Relaxed structures from a DFT study of a free-standing (010) film of 9 cation layers cut from θ (C2/m) Al2O3; indexed on a 11.8 × 2.9 × 5.6 Å cell, bare

They can include metastable forms, forms that only their symmetry keeps from distorting, and reference structures, such as a clean host or a free molecule. Many lattices were held, and may come from another functional. Learned potentials proposed many of the starting structures, and made any amorphous part.

A film (36 Al and 54 O atoms), relaxed in r2SCAN+rVV10:
90
Lattice="5.6099 0 0 2.7547 11.4199 0 0 0 28.4" pbc="T T F"
O 5.743 1.392 7.013
O 2.466 9.392 7.012
Al 8.287 11.102 7.327
Al 1.091 1.733 8.428
Al 7.118 9.051 8.428
O 1.607 3.622 8.462
O 6.604 7.161 8.461
O 6.879 10.971 8.478
O 4.086 11.233 8.477
Al 1.301 5.392 8.699
Al 4.093 0.704 9.747
Al 4.117 10.08 9.746
O 2.612 1.741 9.785
O 2.675 5.4 9.833
O 5.536 5.383 9.833
O 5.598 9.042 9.784
O 5.587 1.671 9.909
O 2.623 9.113 9.909
Al 2.65 3.566 10.001
Al 5.56 7.217 10
Al 1.189 1.46 11.304
O 3.913 3.558 11.307
Al 5.462 4.348 11.251
Al 2.748 6.436 11.251
O 4.297 7.226 11.307
Al 7.021 9.322 11.304
O 4.133 11.04 11.261
O 6.832 11.163 11.261
O 1.378 3.413 11.353
O 6.832 7.371 11.353
Al 4.106 0.708 12.727
O 2.584 1.659 12.738
O 5.551 5.321 12.732
O 2.659 5.463 12.732
O 5.626 9.124 12.738
Al 4.104 10.074 12.728
O 5.663 1.509 12.763
Al 2.749 3.594 12.776
Al 5.46 7.19 12.776
O 2.546 9.273 12.764
Al 1.239 1.469 14.199
O 1.415 3.415 14.199
O 3.942 3.55 14.199
Al 5.498 4.357 14.199
Al 2.711 6.427 14.199
O 4.268 7.234 14.199
O 6.794 7.368 14.199
Al 6.971 9.314 14.199
O 4.146 11.039 14.199
O 6.818 11.164 14.198
O 5.663 1.51 15.634
Al 2.749 3.595 15.621
Al 5.46 7.19 15.621
O 2.546 9.274 15.634
Al 4.106 0.709 15.669
O 2.584 1.659 15.659
O 5.551 5.322 15.665
O 2.658 5.463 15.665
O 5.626 9.124 15.66
Al 4.104 10.075 15.67
O 1.378 3.414 17.044
O 6.832 7.372 17.045
Al 1.189 1.461 17.093
O 3.913 3.558 17.09
Al 5.461 4.349 17.146
Al 2.748 6.436 17.147
O 4.296 7.226 17.091
Al 7.021 9.323 17.093
O 4.132 11.04 17.138
O 6.831 11.163 17.136
Al 2.649 3.566 18.396
Al 5.56 7.218 18.397
O 5.586 1.672 18.487
O 2.623 9.114 18.489
Al 4.092 0.705 18.648
O 2.61 1.742 18.611
O 2.675 5.401 18.564
O 5.536 5.384 18.564
O 5.597 9.043 18.614
Al 4.116 10.081 18.652
Al 1.3 5.392 19.698
O 1.607 3.623 19.935
O 6.604 7.161 19.936
O 6.877 10.973 19.918
O 4.083 11.234 19.922
Al 1.09 1.734 19.969
Al 7.117 9.053 19.969
Al 8.283 11.105 21.071
O 5.739 1.395 21.383
O 2.459 9.396 21.388

A film (36 Al and 54 O atoms), relaxed in r2SCAN+rVV10:
90
Lattice="5.6099 0 0 2.7547 11.4199 0 0 0 28.5" pbc="T T F"
O 5.751 1.415 6.998
O 2.471 9.416 7.033
Al 8.288 11.129 7.33
Al 1.081 1.769 8.42
Al 7.106 9.089 8.442
O 1.592 3.671 8.456
O 6.59 7.209 8.471
O 6.867 11.008 8.467
O 4.073 11.269 8.494
Al 6.894 5.443 8.701
Al 4.076 0.737 9.739
O 2.595 1.782 9.78
O 2.655 5.45 9.839
O 5.517 5.433 9.831
O 5.582 9.083 9.791
Al 4.1 10.112 9.76
O 5.569 1.709 9.895
O 2.604 9.152 9.929
Al 2.635 3.613 9.989
Al 5.546 7.265 10.017
Al 5.448 4.401 11.248
Al 1.174 1.494 11.28
O 1.362 3.458 11.342
O 3.9 3.607 11.292
Al 2.735 6.489 11.257
O 4.284 7.276 11.324
Al 7.007 9.357 11.334
O 4.114 11.071 11.276
O 6.814 11.195 11.251
O 6.818 7.418 11.369
Al 4.085 0.736 12.715
O 5.641 1.54 12.733
O 2.566 1.694 12.718
Al 2.734 3.649 12.746
O 5.543 5.381 12.724
O 2.648 5.519 12.741
Al 4.085 10.101 12.746
Al 5.445 7.247 12.813
O 5.611 9.165 12.754
O 2.526 9.309 12.804
Al 1.219 1.498 14.136
O 1.399 3.459 14.163
O 3.94 3.6 14.154
Al 5.491 4.424 14.186
Al 2.709 6.493 14.21
O 4.265 7.294 14.239
O 6.79 7.428 14.244
O 4.112 11.066 14.22
O 6.789 11.188 14.185
Al 6.95 9.344 14.264
Al 2.743 3.653 15.54
Al 4.077 0.718 15.646
O 5.62 1.543 15.56
O 2.561 1.687 15.593
O 5.551 5.387 15.651
O 2.649 5.501 15.658
Al 5.453 7.258 15.732
O 5.589 9.184 15.693
Al 4.061 10.107 15.707
O 2.486 9.359 15.761
Al 1.18 1.536 16.926
O 1.361 3.448 16.95
O 3.939 3.539 16.988
Al 5.448 4.418 17.11
O 4.269 7.247 17.137
Al 2.713 6.476 17.155
O 6.843 7.453 17.164
O 4.102 11.138 17.159
O 6.822 11.242 17.173
Al 6.908 9.351 17.263
Al 2.669 3.587 18.239
O 2.593 1.771 18.412
O 5.626 1.787 18.395
O 2.604 5.312 18.475
O 5.549 9.167 18.537
Al 4.129 0.881 18.572
O 5.471 5.316 18.593
Al 4.193 10.225 18.684
Al 5.245 7.296 18.775
O 2.549 9.505 18.876
Al 6.875 5.274 19.624
Al 1.268 1.742 19.652
O 1.635 3.498 19.928
O 3.953 7.318 19.921
O 6.72 6.963 20.038
O 1.145 0.005 20.066
O 4.027 0.408 20.207
Al 2.485 8.049 20.282
Al 7.919 10.611 20.529
O 2.291 9.247 21.502
